First-principles data

formula, symmetry, functional, remark, result
Mg2Y2AgAu3, I4mm, r2SCAN, -, mass density 9.350 g/cm³; average nearest-neighbour interatomic distance 2.926 angstrom; cell parameter a 4.868 angstrom; c lattice constant 13.87 angstrom; avg. distance from Au to its 14 NNs 3.187 angstrom; avg. distance from Ag to its 14 NNs 3.191 angstrom
V2Se, P4/nmm, rVV10, without LO-TO splitting, top zone-centre optical mode 316 1/cm